## AlGaSb5Tl3 [Imm2]
PBEsol results
volume: 33.4 Å³ per atom

## Hg6S5Te [R3]
PET-OMat-S (machine-learned potential) results
volume: 28.5 Å³ per atom